Computed values

hydroxylated α-Al2O3(0001), with 15.3 bridging OH per nm², surface O atom (bonded to 2 Al, and to Al of the adsorbate; accepting an H bond from O; level with the adsorbate-free surface's top heavy atom) beside the adsorbed product of the step O-AlMe2* → O-Al(CH2)* + CH4 (earlier: AlMe3 monomer binds at O-H and loses Me as CH4), coverage 0.73 per nm² by r2SCAN on r2SCAN+rVV10 geometries (remark: the product may have lower forms) -> ground-state q_Bader(O) -1.66 e, final-state partial charge on O from Bader analysis, including the charge of the core hole -0.95 e
baddeleyite-type hafnium oxide, Br_O, charge state -1, at the O site coordinated by 3 Hf at 2.04–2.14 Å by r2SCAN meta-GGA -> Bader charge of one O atom 4.4 Å from the defect center -1.33 e, Bader charge of one Hf atom 4.5 Å from the defect center 2.63 e, Hf QTAIM charge (single atom, 5.2 Å from the defect centre, lower-valued of 2 site types there) 2.44 e, Bader charge on a single Hf atom at 5.2 Å from the defect centre, the higher of 2 distinct values there 2.55 e
amorphous InGaZnO₄ surface with OH at an areal density of 6.9 nm⁻², surface O atom (bonded to H and Ga, and to Hf of the adsorbate; 0.9 Å below the adsorbate-free surface's top heavy atom) beside intact adsorbed Hf(NEtMe)4, 0.43 nm⁻² coverage by r2SCAN on r2SCAN+rVV10 geometries (remark: one small patch, and a learned potential made the glass; the surface is metastable, as it has a lower form; at best metastable, as a reacted form is lower) -> ground-state q_Bader(O) -1.35 e, final-state partial charge on O from Bader analysis, including the charge of the core hole -0.84 e
pristine In₀.₅Ga₀.₅As(110), O atom (bonded to 2 O) of intact adsorbed O3, 0.69 nm⁻² coverage by r2SCAN on r2SCAN+rVV10 geometries (remark: the alloy is an ordered stand-in; at best metastable, as a reacted form is lower) -> ground-state q_Bader(O) -0.12 e
silanol-terminated SiO₂ (α-cristobalite, (101) face) with 4.9 single ≡Si–OH sites per nm², O atom (in CH3O3Zn; bonded to C, O and Zn) of the adsorbed product of the step O-ZnMe* + O3 → O-Zn(OOOMe)* (earlier: ZnMe2 binds at O-H and loses Me as CH4), 0.61 nm⁻² coverage by r2SCAN on r2SCAN+rVV10 geometries (remark: the product may have lower forms) -> ground-state q_Bader(O) -0.63 e
C-type yttrium oxide, Ge_Y-F_O, charge +2, on the Y site with 6 O at 2.25 to 2.33 Å, atom: O with 1 Ge at 1.80 Å and 3 Y at 2.41 to 2.46 Å, 1.8 Å from the defect by r2SCAN meta-GGA -> O Bader charge q (ground state) -1.40 e, O Bader charge variation ΔQ with respect to the perfect lattice 0.07 e
Ir(111) slab with a p(2×2) array of O adatoms in threefold fcc positions (¼ monolayer), O atom (in C3CoNO4; bonded to C and Co) of reacted Co(CO)3(NO) (split into C2CoNO3 (on Ir) and CO (on Ir and O)), 0.98 nm⁻² coverage by r2SCAN on r2SCAN+rVV10 geometries (remark: other products may be lower) -> ground-state q_Bader(O) -1.13 e, final-state partial charge on O from Bader analysis, including the charge of the core hole -0.73 e, number of electrons gained by the adsorbate on core-hole formation from Bader analysis, which overestimates the charge transfer 0.86
hydroxylated hexagonal La2O3(0001), with 10.0 OH per nm², O atom (in C2H3O2; bonded to C, and to 2 La of the surface; accepting an H bond from O) of the adsorbed product of the step OH* + AcOH → OAc* + H2O, coverage 0.83 per nm² by r2SCAN on r2SCAN+rVV10 geometries (remark: one of several forms of this termination; the surface is metastable, as it has a lower form; the product may have lower forms; a little less sure, as it converged slowly) -> final-state partial charge on O from Bader analysis, including the charge of the core hole -0.76 e, number of electrons gained by the adsorbate on core-hole formation from Bader analysis, which overestimates the charge transfer 0.16
alpha-tin monoxide, V_O-Na_Sn, charge state +1 by r2SCAN meta-GGA -> 2-atom average of the O net atomic charge (Bader) at 2.2 Å from the defect center -1.33 e, 2-atom average of the Sn net atomic charge (Bader) at 2.9 Å from the defect center 1.25 e, Bader charge of one O atom 3.0 Å from the defect center -1.32 e, Bader charge of one Sn atom 3.2 Å from the defect center 1.25 e, 2-atom average of the O net atomic charge (Bader) at 3.2 Å from the defect center -1.32 e, 2-atom average of the Sn net atomic charge (Bader) at 3.7 Å from the defect center 1.33 e
tetragonal SrTiO3 in I4/mcm, Al on Ti's site next to Nb on Ti's site, charge 0 by r2SCAN meta-GGA -> Bader charge of one O atom 0.0 Å from the defect center -1.41 e, 3-atom average of the O net atomic charge (Bader) at 2.7 Å from the defect center -1.41 e, O QTAIM charge (single atom, 2.8 Å from the defect centre, lower-valued of 2 site types there) -1.41 e, mean Bader charge on the 4 O atoms in the higher-valued of 2 groups at 2.8 Å from the defect centre -1.31 e, O QTAIM charge (single atom, 3.9 Å from the defect centre, lower-valued of 2 site types there) -1.41 e, Bader charge on a single O atom at 3.9 Å from the defect centre, the higher of 2 distinct values there -1.32 e
clean β-Ga₂O₃(010) surface, surface O atom (bonded to H and 2 Ga; level with the adsorbate-free surface's top heavy atom) beside reacted HBr (split into Br (on Ga) and H (on O)), 0.73 nm⁻² coverage by r2SCAN on r2SCAN+rVV10 geometries (remark: the surface is metastable, as it has a lower form; other products may be lower) -> ground-state q_Bader(O) -1.29 e, final-state partial charge on O from Bader analysis, including the charge of the core hole -0.81 e
monoclinic zirconia in No. 14, Hᵢ-Sr_Zr, charge -1, atom: O with 1 H at 0.98 Å, 2 Zr at 2.18 Å, 1 Sr at 2.45 Å and 1 O at 2.55 Å, 1.0 Å from the defect by r2SCAN meta-GGA -> O Bader charge q (ground state) -1.38 e, O Bader charge variation ΔQ with respect to the perfect lattice -0.08 e
pristine GaAs(110), O atom (bonded to O, and to 2 Ga of the surface) of intact adsorbed O2, 0.74 nm⁻² coverage by r2SCAN on r2SCAN+rVV10 geometries (remark: a bond of the surface opens) -> ground-state q_Bader(O) -0.74 e
MIM structure with a monoclinic HfO₂(010) dielectric and TiN(001) electrodes, O atom (bonded to 1 Mg at 1.92 Å, 1 Hf at 1.95 Å and 1 Ti at 1.96 Å; bonded to the added Mg; 2.0 Å into the monoclinic HfO2(010) from the electrode's outer plane) at Mg on Hf's site (3.2 Å into the monoclinic HfO2(010) from the electrode's outer plane) in a stack by r2SCAN meta-GGA (remark: one small model of the interface; the stack has a lower, rebuilt form) -> q_Bader(O) in the ground state -1.35 e, number of electrons gained by the core-ionized atom in bands within ~1 eV of EF -0.01
clean wurtzite ZnO(10-10), O atom (bonded to H and C; donating an H bond to O) of intact adsorbed HCOOH, 0.75 nm⁻² coverage by r2SCAN on r2SCAN+rVV10 geometries (remark: at best metastable, as a reacted form is lower) -> ground-state q_Bader(O) -1.18 e, final-state partial charge on O from Bader analysis, including the charge of the core hole -0.93 e, number of electrons gained by the adsorbate on core-hole formation from Bader analysis, which overestimates the charge transfer 0.32
amorphous Al₂O₃ capacitor with TaN(001) electrodes and 4.8 excess O atoms per nm², O atom (bonded to 1 Si at 1.72 Å and 2 Al at 1.84 Å; bonded to the added Si; 3.9 Å into the amorphous Al2O3 from the electrode's outer plane) at Si on Al's site (2.9 Å into the amorphous Al2O3 from the electrode's outer plane) in a stack by r2SCAN meta-GGA (remark: one small model of the interface; the stack has a lower, rebuilt form) -> q_Bader(O) in the ground state -1.73 e, number of electrons gained by the core-ionized atom in bands within ~1 eV of EF 0.00
cubic scandium oxide in No. 206, V_O-Zr_Sc, charge +1, on the Sc site with 6 O at 2.08 to 2.16 Å, atom: O with 1 Zr at 2.09 Å and 3 Sc at 2.12 to 2.18 Å, 2.1 Å from the defect by r2SCAN meta-GGA -> O Bader charge q (ground state) -1.37 e, O Bader charge variation ΔQ with respect to the perfect lattice 0.01 e
magnesium oxide in No. 225, Hᵢ-Sc_Mg, charge 0, atom: O with 5 Mg at 2.10 to 2.14 Å and 1 Sc at 2.19 Å, 2.2 Å from the defect by r2SCAN meta-GGA -> O Bader charge q (ground state) -1.62 e, O Bader charge variation ΔQ with respect to the perfect lattice 0.05 e
OH-terminated anatase TiO₂(001) (4.7 terminal OH nm⁻²), surface O atom (bonded to Ti, and to Ti of the adsorbate; 0.4 Å below the adsorbate-free surface's top heavy atom) beside the adsorbed product of the step O-H* + TiI4 → O-TiI3* + HI, 0.78 nm⁻² coverage by r2SCAN on r2SCAN+rVV10 geometries (remark: the real surface's full reconstruction is left out; the product may have lower forms) -> ground-state q_Bader(O) -1.09 e, final-state partial charge on O from Bader analysis, including the charge of the core hole -0.71 e
bare Mo(110), O atom (bonded to C and Hf) of intact adsorbed Hf(OiPr)4, coverage 0.65 per nm² by r2SCAN on r2SCAN+rVV10 geometries -> ground-state q_Bader(O) -1.23 e
Pt(111), with a quarter layer of O in fcc hollows (2×2), O atom (in C8H10O2Ru; bonded to C; the lower in binding energy of 2 such) of the adsorbed product of the step Ru(dmbd)(CO)3 → Ru(dmbd)(CO)2* + CO* (dmbd = 2,3-dimethylbutadiene), coverage 0.94 per nm² by r2SCAN on r2SCAN+rVV10 geometries (remark: the program warned about the relaxation's electronic state; the product may have lower forms) -> ground-state q_Bader(O) -1.14 e, final-state partial charge on O from Bader analysis, including the charge of the core hole -0.73 e, number of electrons gained by the adsorbate on core-hole formation from Bader analysis, which overestimates the charge transfer 0.82
bare InP(110), O atom (in H2O; bonded to 2 H, and to In of the surface; donating an H bond to O) of reacted H2O2 (split into O (on P) and H2O (on In)), coverage 0.68 per nm² by r2SCAN on r2SCAN+rVV10 geometries (remark: other products may be lower) -> ground-state q_Bader(O) -1.28 e, final-state partial charge on O from Bader analysis, including the charge of the core hole -0.84 e, number of electrons gained by the adsorbate on core-hole formation from Bader analysis, which overestimates the charge transfer 0.31